Computed values

bare Ge(100), with buckled dimers (p(2×2)), C atom (bonded to 2 O and C) of intact adsorbed EtCOOH, coverage 0.78 per nm² by r2SCAN ΔSCF on r2SCAN+rVV10 geometries (remark: not checked against measurements) → initial-state part of the C 1s shift (relative to C bonded to 2 O and C in gaseous EtCOOH) 1.89 eV